We ran DFT-r2SCAN on Sc10Ge3Te3 (P-62m) and found that its average Bader charge of Sc is 1.25 e, its average Bader charge of Ge is -2.28 e and its average Bader charge of Te is -1.88 e.